{"compound": "TlCo₃O₆", "space_group": "Cmcm, orthorhombic", "method": "r2SCAN", "bulk modulus [GPa]": 100}
{"compound": "Hf₂Sn", "space_group": "C2/m, monoclinic", "method": "r2SCAN", "net magnetic moment μ [μB/atom]": 0.00}
{"compound": "Na₇Ir₈O₂₄", "space_group": "R3, rhombohedral", "method": "r2SCAN", "average volume per atom [Å3/atom]": 12.9}
{"compound": "RuOs₃", "space_group": "P6̄m2, hexagonal", "method": "r2SCAN", "density ρ [g cm⁻³]": 20.08, "decomposition energy (negative if stable) [meV/atom]": 8, "energy of cohesion [eV atom⁻¹]": 7.60, "density of states at the Fermi level [per eV per atom]": 0.63}
{"compound": "Bi₂Se₂S", "space_group": "R3̄m, rhombohedral", "method": "r²SCAN+D4", "net magnetic moment μ [μB/atom]": 0.00}
{"compound": "Li₄Mn₉O₂₀", "space_group": "P1̄, triclinic", "method": "r²SCAN+U", "remark": "the magnetic order is undecided", "largest atom-resolved magnetic moment [μ_B]": 2.69, "μ_0M_s [T]": 0.92, "energy by which FM order is favored over the best competing order [meV per magnetic atom]": 0.0}
{"compound": "Zn₁₂TiS₁₃", "space_group": "R3, rhombohedral", "method": "HSE06", "formation enthalpy [eV atom⁻¹]": -0.98}
{"compound": "Rh4Ga3Sn", "space_group": "P4/mmm", "method": "PBEsol", "calculated energy band gap [eV]": 0.00}
{"compound": "Ca₂Rh₁₂As₇", "space_group": "P6̄, hexagonal", "method": "r²SCAN+rVV10", "net magnetic moment μ [μB/atom]": 0.00}
{"compound": "Mg₂ZnO₃", "space_group": "Pnma, orthorhombic", "method": "r²SCAN+rVV10", "IR intensity of the strongest mode [km/mol per formula unit]": 718, "ΣI_IR/V (all modes) [km/mol per Å³]": 65.79, "strongest IR peak intensity normalized to the sum of all IR intensities [%]": 19, "ω_max(Γ) without LO-TO splitting [cm⁻¹]": 636}
{"compound": "Na₇Cu₂Ag₂TlAs₄", "space_group": "P1, triclinic", "system": "neutral point defect Va(Ag)", "method": "r²SCAN+rVV10", "change in total cell magnetization due to one vacancy [μ_B]": 0.98}
{"compound": "MnIn₁₄GeTe₈Se₁₆", "space_group": "P1, triclinic", "system": "anion: Se", "method": "r²SCAN+rVV10", "ΔE_hydrolysis (to H₂Se) [eV per H₂O]": 0.17}